Computed values

- surface reaction SiCl2_ad → SiCl_ad + Cl_ad on Si-precovered, Si-terminated C54-TiSi2(111) (17.6 Si_ad nm⁻²), 1.36 nm² surface supercell: r²SCAN+rVV10//rev-vdW-DF2 (remark: the same calculation in rev-vdW-DF2 missed its lab check on clean surfaces' barriers; the layer has a lower arrangement that the search missed; the surface itself rearranges; the layer rearranges into a lower form than its reference; the search may have missed a lower arrangement of the layer) apparent activation energy relative to the gas-phase reactant -2.25 eV, ΔE_a,app (covered − clean), with gas-phase reference states -0.65 eV
- ScAl7N8 (space group Cm, no. 8), Sn_Al, alloy with ordered site occupancy, 2a crystallographic site with 4 adjacent nitrogen atoms, 1.91 Å away on average: DD-RSH-CAM (remark: a charge may not be stable; this method missed its lab check) (1−/2−) CTL above the VBM 5.77 eV, (1−/2−) CTL below the CBM 0.25 eV, (2−/3−) CTL above the VBM 5.96 eV, (2−/3−) CTL below the CBM 0.06 eV
- amorphous In-Ga-Zn oxide (In:Ga:Zn = 1:1:2), Zn atom (neighbours O at 1.89, 1.92 and 1.97 Å; nearest metal Zn at 2.69 Å; 2.05 Å from the defect) at an O vacancy holding one H (charge 0; as H on metal; the missing O was bonded to 2 In and 2 Zn; nearest metals In at 1.9 Å, Zn at 2.0 Å, Zn at 2.2 Å, In at 2.7 Å and Zn at 3.5 Å): HSE06 on r²SCAN geometries (remark: a learned potential made the glass; this form is never the stable one in HSE06) local s spin magnetization inside the PAW sphere -0.001 electrons, p-orbital spin population in the atom's PAW sphere 0.008 electrons, l = 2 spin population in the atom's PAW augmentation sphere 0.012 electrons
- silicon dangling bond with two N neighbors and one O neighbor, near the interface between Si(001) and Si2N2O, 3.5 Å into the amorphous Si2N2O from interface 1, total charge 0, reaction: Si• + H2O → Si-OH + H: r²SCAN + harmonic transition-state theory (remark: one path at one site in one model; the released atom ends up bonded, not free; only H's modes are counted; no tunnelling; not checked against measurements) KIE (k_H/k_D) of the forward reaction at 125 °C 5.0, KIE (k_H/k_D) of the forward reaction at 400 °C 2.7, reverse-rate isotope ratio, H over D, at T = 125 °C 1.2, reverse-rate isotope ratio, H over D, at T = 400 °C 1.3